Calculated properties

rev-vdW-DF2 gives the reaction Ru(cymene)(chd)* → Ru(cyclo[CH2CHCHCHCHCH])(cymene)* + H* on Ru(10-15) precovered with 5.9 NH per nm² (1.69 nm² cell, chd: 1,3-cyclohexadiene, cymene: p-cymene) (remark: this method missed its lab check on clean surfaces' barriers; the layer rearranges into a higher form than its reference, and a lower one may exist; an adsorbate's ring lies on the surface, and has nearly left its metal; an adsorbed state may be short-lived; the search may have missed a lower arrangement of the layer) an activation barrier from the adsorbed reactant of 0.26 eV.

PBEsol on HSE06 geometries predicts that S on the O site next to Al on the Hf site in monoclinic hafnium(IV) oxide (space group P21/c) (charge 0, spin 1/2, on the O site with 3 Hf at a mean 2.08 Å, about C1 symmetry, nucleus: O with 3 Hf at 2.09 to 2.12 Å, 3.04 Å from the atom with the most spin) (remark: this charge is never the stable one) has an isotropic ¹⁷O hyperfine coupling a of -3.51 MHz, an axial ¹⁷O hyperfine coupling b (A∥ = a + 2b) of -3.54 MHz, a quadrupole coupling eQVzz/h of ¹⁷O of 1.44 MHz and a net spin on the atom (in its Voronoi cell) of 0.025 electrons.

hybrid DFT (HSE06) predicts that an O vacancy with 2 N in place of 2 O beside it near the interface of Al2O3 on GaN(0001) (a-Al2O3/GaN(0001) Ga-face, interface 1, 0.8 Å into the a-Al2O3) (remark: one site in one model; a metastable level; involves a charge at which two N have bonded as N2 or its anion; the defect moves or rebonds away from this site; includes a wider rearrangement of the stack; this method missed its lab check) has a transition level above valence band of GaN (+3/+2) of 1.47 eV and a transition level above valence band of GaN (+2/+1) of 1.63 eV.

HISS predicts that Sc on Hf's site in HfSiO4 (space group I41/amd) (net spin 1 μB at charge 0 and 0 μB at charge -1) (remark: the same atoms are lower as another defect; such values missed their lab check) has a vertical emission energy if radiative (electron capture at charge 0) of 5.64 eV and a vertical photoionization energy (hole release from charge 0) of 2.57 eV.

r2SCAN ΔSCF on HSE06 geometries predicts that an O atom (bonded to 3 Si at 1.81 to 1.84 Å; 0.4 Å from the defect's centre; 2.6 Å into the 4H-SiC from the interface) at a C vacancy (charge 0; 2.2 Å into the 4H-SiC from the interface) in a stack of SiO2/4H-SiC(11-20) stack (remark: atoms' shifts narrowly missed their lab check; one small model of the interface; atoms move off their sites; includes this model's interface dipole) has a core-level O 1s binding-energy shift (relative to the mean line inside the amorphous SiO2 without the defect) of 0.77 eV.

RPBE ΔSCF on r2SCAN+rVV10 geometries predicts that a surface Ti atom (bonded to 8 Si, and to C of the adsorbate; 0.1 Å below the adsorbate-free surface's top heavy atom) beside intact adsorbed CH2 on clean (001)-oriented C54 TiSi2 surface (at a coverage of 0.64/nm²) (remark: its lab check passed, but had no case like this; the thin slab distorts; the surface is metastable, as it has a lower form) has a core-level Ti 2p3/2 binding-energy shift (relative to the substrate's own line) of 0.32 eV.

optB88-vdW//rev-vdW-DF2 predicts that the reaction NiCp2* + H* → Ni(Cp)* + CpH* on Ni/Si-terminated NiSi(010) (axes b < a < c) (remark: the same calculation in rev-vdW-DF2 missed its lab check; the path may rise further; a much lower path may exist; only an estimate, as no saddle converged) has an activation barrier from the separately adsorbed reactants of 1.67 eV.

rev-vdW-DF2 predicts that an Al(C2H5)3 adsorbate on Al-terminated Al3Ta(110) bearing 5.7 Br atoms nm⁻² (periodic surface cell of 1.4 square nanometres) (remark: an adsorbed state may be short-lived) has a shortest bond from adsorbate C to surface Al of 2.09 Å, a longest Al-C bond length within the adsorbate of 2.33 Å and a longest C-C bond length within the adsorbate of 1.54 Å.

rev-vdW-DF2 gives COOH adsorbed on Ir(111) precovered with 1.9 hfac per nm² (1.61 nm² cell, hfac: hexafluoroacetylacetonate) a shortest bond from adsorbate O to surface Ir of 2.13 Å, a shortest bond from adsorbate C to surface Ir of 2.01 Å, a longest O-C bond length within the adsorbate of 1.31 Å and a O-H bond length within the adsorbate of 1.01 Å.

DFT (r2SCAN) predicts that Sb interstitial migration in cubic NiSi2 (nickel disilicide) (space group Fm-3m) (remark: not checked against measurements) has a migration barrier (in all three dimensions) of 1.69 eV and a solution energy at the highest saddle (against bulk Sb) of 8.17 eV.

PBE0-D3(BJ) on r2SCAN+rVV10 geometries gives the reaction Si-O + H2S → Si-SH + H-O of one molecule with one Si-O bond in amorphous SiOCN (hydrogen content 11 at.%, cell composition Si40O40N18C10H14) (lowest among the bonds of this kind examined) (remark: barely checked against measurements; the glass is a bond-switching model; probably about 0.2 eV too low, to judge by coupled cluster on molecules) a transition-state energy (relative to the free gas and the empty glass) of 0.90 eV.

PBEsol ΔSCF on r2SCAN+rVV10 geometries predicts that a surface Co atom (bonded to H and 7 Si, and to C of the adsorbate; 0.4 Å below the adsorbate-free surface's top heavy atom) beside reacted InMe3 (split into CH3In (on Co and Si), CH3 (on Co and Si) and CH3 (on Si)) on Si-terminated bare CoSi2(111) surface (outermost trilayer Si-Co-Si) (at a coverage of 0.91/nm²) (remark: its lab check passed, but had no case like this; other products may be lower) has a core-level Co 2p3/2 binding-energy shift (relative to the substrate's own line) of -0.14 eV.

ωB97M-V/SMD//B3LYP-D4 gives the aqueous cleavage of the Ge-Ge bond of GeH2(GeH3)-GeH3 (a cluster model of germanium) by OH⁻ (no further explicit waters, etchant at 1 mol/L, associative path) (remark: this method missed its lab check; with so few waters the separated reactants lie too high, so the etchant seems too reactive) an electronic energy of the product complex relative to the separated reactants of 4.5 kJ/mol.

DFT (r2SCAN) predicts that the Au interstitial in rhombohedral ordered PbZr0.5Ti0.5O3 (space group R3m) has a distance from the Au atom to its nearest neighbour, O (charge +5) of 2.01 Å, a distance from the Au atom to its nearest neighbour, O (charge +3) of 2.01 Å, a distance from the Au atom to its nearest neighbour, O (charge +1) of 2.06 Å and a distance from the Au atom to its nearest neighbour, O (charge -1) of 2.42 Å.

LAK on r2SCAN geometries gives an O atom (bonded to 1 In and 2 Zn; 2.98 Å from the defect) at interstitial H (charge -1; as H on metal; nearest metals Zn at 1.7 Å, Zn at 1.7 Å, Zn at 3.1 Å, Zn at 3.1 Å and Zn at 3.3 Å) in amorphous In-Ga-Zn oxide (In:Ga:Zn = 1:3:6) (remark: such values missed their lab check; a learned potential made the glass; usually not the lowest form at this charge) a quadrupole coupling C_Q of ¹⁷O of 3.98 MHz.

LAK on r2SCAN geometries gives a Zn atom (bonded to 4 O at 1.92 to 2.30 Å) in gallium zinc oxide (amorphous, 5 Ga per 1 Zn) (defect-free, melt-quenched sample 5) (remark: such values missed their lab check; a learned potential made the glass; the sign means little, as η is near 1) a quadrupole coupling C_Q of ⁶⁷Zn of 26.4 MHz.

r2SCAN+rVV10 gives lone scandium adatom on suspended monolayer 1H-WSe2 with one oxygen dopant replacing an Se atom of the upper face (remark: not checked against measurements) a barrier to pass through the sheet from where it lands (from above) of 2.98 eV and a barrier to pass through the sheet from where it lands (from below) of 1.47 eV.

DD-PBE0 on HSE06 geometries gives Mg on B's site next to a vacancy of N in BN (space group F-43m) (charge +1, spin 1/2, about C3v symmetry, nucleus: B with 4 N at 1.54 to 1.61 Å, 2.36 Å from the atom with the most spin, mean of 3 alike) an isotropic ¹¹B hyperfine coupling a of 3.51 MHz, an axial ¹¹B hyperfine coupling b (A∥ = a + 2b) of 0.86 MHz, a quadrupole coupling eQVzz/h of ¹¹B of 0.80 MHz and a net spin on the atom (in its Voronoi cell) of 0.006 electrons.

harmonic transition-state theory on rev-vdW-DF2 gives the decomposition of ZrF* to Zr* and F* on Si-terminated ZrSi2(021) (c < a < b) (remark: this method missed its lab check on barriers) a log10 of the forward rate constant in s⁻¹ (200 °C) of -5.7, a log10 of the forward rate constant in s⁻¹ (300 °C) of -2.5, a log10 of the forward rate constant in s⁻¹ (400 °C) of -0.4 and a log10 of the backward rate constant in s⁻¹ (300 °C, per site at unit coverages) of 6.0.

binary-encounter-Bethe (BEB) theory on Hartree-Fock orbitals with an ωB97M-V threshold predicts that gaseous La(OH)(OEt)2 (name: diethoxo(hydroxo)lanthanum) (remark: not checked against measurements) has a peak total electron-impact ionization cross section of 21.7 Å² and an electron energy at the peak of the ionization cross section of 80 eV.

r2SCAN+rVV10 predicts that the reaction O-Ni(C5H5)* + HCOOH → O-Ni(O2CH)* + CpH (co-reactant's ligand exchange; following O-H* + NiCp2 → O-Ni(C5H5)* + CpH; the grafted Ni is bonded to one O of the surface) on α-cristobalite SiO2(101) with 4.9 Q3 silanols (single Si-OH) per nm² (1.63 nm² simulation cell) has a H-C distance at the transition state (a bond that the reaction forms) of 1.39 Å, a Ni-O distance at the transition state (a bond that the reaction forms) of 1.91 Å, a O-H distance at the transition state (a bond that the reaction breaks) of 1.33 Å, a Ni-C distance at the transition state (a bond that the reaction breaks, shortest of 5) of 2.03 Å, a Ni-C distance at the transition state (a bond that the reaction breaks, longest of 5) of 2.22 Å and a lower bound on the transition state's imaginary frequency of 1229 cm-1.

r2SCAN+rVV10 predicts that polar o-Hf0.5Zr0.5O2 with 12.5% of the cations replaced by Sc and 3.12% of the O sites left vacant as compensation (film constrained in plane to the (001) net of the polar phase, biaxially strained by +2%, own lowest-energy orientation, alloy modeled by one Hf14Zr14Sc4O62 SQS) (remark: not checked against measurements) has a shortest edge of the pseudocubic cell of 4.989 Å, a middle edge of the pseudocubic cell of 5.145 Å and a longest edge of the pseudocubic cell of 5.320 Å.

HSE06 ΔSCF on r2SCAN+rVV10 geometries predicts that a Cl atom (in Cl3Zr; bonded to Zr; one of 3 alike) of reacted ZrCl4 (split into Cl3Zr (on Si) and Cl (on Si)) on adsorbate-free Si(111) (2×2) surface with adatoms and rest atoms (at a coverage of 0.65/nm²) (remark: not checked against measurements; the real surface's full reconstruction is left out; other products may be lower) has a core-level Cl 2p3/2 binding-energy shift (relative to Cl bonded to Zr in gaseous ZrCl4) of -2.61 eV.

rev-vdW-DF2 predicts that a 5-layer stack of WSe2 in AbA CaC AcA CaC AcA stacking (sites lettered from the bottom, anions in capitals) (remark: not checked against measurements; sensitive to the choice of valence shells) has an interlayer binding energy (per interface) of 22.95 meV/Å².

DD-PBE0 gives a single F-for-O substitution in an amorphous oxide with cation composition In:Ga:Zn = 2:1:3 (averaged over sites) (remark: a learned potential made the glass; not checked against measurements; a lower hop is often missed; one hop doesn't show how mobile it is) a lowest single-hop barrier (charge +1, F moves to another place) of 1.76 eV.

DFT (r2SCAN) predicts that an O atom (bonded to 4 Zn; 2.11 Å from the defect) at interstitial H (charge -1; as a hydroxyl; nearest metals Zn at 2.3 Å, Zn at 2.3 Å, Zn at 2.4 Å, Zn at 2.4 Å and Zn at 2.5 Å) in amorphous Ga-Zn oxide (Ga:Zn = 1:5) (remark: not checked against measurements; a learned potential made the glass; it may ionize in a larger cell; metals trap two of the electrons, and in HSE06 such forms are almost never as stable as charge +1; includes a lasting rearrangement of the glass; without the cell's charged background, about 0.2 eV higher per unit of positive charge; with the core hole its sign may differ) has an initial-state O 1s binding-energy shift (relative to its element's mean in the defect-free film) of -0.47 eV and an initial-state O 1s binding-energy shift (relative to the same atom without the defect) of -0.05 eV.

PBEsol on r2SCAN geometries gives Mn diffusing by the vacancy mechanism in cubic RuSi (ruthenium monosilicide) (space group Pm-3m) (Ru-substitutional, in a pair with V_Ru, rich limits at Δμi = 0 or zero vacancy formation energy, whichever is reached first, without other compounds) (remark: the same calculation in r2SCAN missed its lab check; an upper bound; sensitive to the numerical settings; diffusion in real samples may be far faster) an activation energy of diffusion with equilibrium vacancies (Ru-rich) of 5.88 eV and an activation energy of diffusion with equilibrium vacancies (Si-rich) of 4.96 eV.

DFT (r2SCAN) predicts that a regular Si-Si bond with added 2 F near the interface of SiO2 on relaxed Si0.25Ge0.75(001) (0.7 Å from interface 2 on the Si0.25Ge0.75 side) (remark: one site in one model; one charge is only metastable; the same calculation in HSE06 missed its lab check) has a transition level above valence band of Si0.25Ge0.75 (+2/0) of -0.90 eV.

RPBE predicts that Sn_4/WC(0001)-W (clean surface, W-terminated) (unreacted on the surface) (remark: the same calculation in r2SCAN+rVV10 missed its lab check; a larger cell may hold a lower, longer shape) has an energy of the heaped or upright form less the flat-lying form of 1.28 eV.

r2SCAN on r2SCAN+rVV10 geometries predicts that an N atom (in C6H19N3OTa; bonded to 2 C and Ta, and to Ga of the surface) of the adsorbed product of the step O-Ta(NMe2)4* + H2O → O-Ta(NMe2)3(OH)* + HNMe2 (earlier: Ta(NMe2)5 binds at O-H and loses NMe2 as HNMe2) on amorphous InGaZnO4 bearing 6.9 OH groups per square nanometer (at a coverage of 0.86/nm²) (remark: one small patch, and a learned potential made the glass; the surface is metastable, as it has a lower form; the product may have lower forms) has a Bader charge of N (ground state) of -1.24 e, a Bader charge of N (with the core hole, counting its charge) of -1.19 e and an adsorbate's gain of Bader electrons with the core hole (which overstates the charge transfer) of 0.25.

PBEsol ΔSCF on r2SCAN geometries gives an Al atom (bonded to 1 F at 1.90 Å and 8 Ti at 2.65 to 3.16 Å; bonded to the added F; 4.1 Å into the electrode from the electrode's outer plane) at interstitial F (4.1 Å into the electrode from the electrode's outer plane) in a stack of m-phase HfO2(001) contacted on both sides by Ti3AlC(001) (remark: atoms' shifts narrowly missed their lab check; one small model of the interface; the stack's own moments are left out) a core-level Al 2p binding energy (from the Fermi level, calibrated to one measured line) of 73.06 eV.

r2SCAN+rVV10 predicts that initially bare rutile GeO2(110), after adsorbing 5.6 HCl per nm² (1.07 nm² cell) (remark: from a provisional projection; sensitive to the slab's thickness) has a mean ICOHP of the intact back bonds to O before the modification (surface Ge bonded to 1 Cl of the added atoms) of -6.25 eV and a mean ICOHP of the intact back bonds to O after the modification (surface Ge bonded to 1 Cl of the added atoms) of -5.44 eV.